Calculated properties

An O atom (bonded to 3 Ga; 2.74 Å from the defect) at an O vacancy holding one H (charge -1; as H on metal; the missing O was bonded to 1 In and 2 Ga; nearest metals Ga at 1.6 Å, Ga at 2.0 Å, In at 2.2 Å, Ga at 3.3 Å and Ga at 3.3 Å) in amorphous indium gallium oxide with an atomic In:Ga ratio of 1:5 was studied in HSE06 on r2SCAN geometries (remark: such values missed their lab check; a learned potential made the glass; metals trap two of the electrons, and in HSE06 such forms are almost never as stable as charge +1), where its ¹⁷O quadrupole coupling constant (C_Q) equals 4.73 MHz.
Within rev-vdW-DF2, solid Be4(NO3)6O (molecular crystal, space group P3, 3 formula units per primitive cell) (remark: this method missed its lab check on differences between like compounds) is found to have a zero-point energy change on sublimation of -4.0 kJ/mol.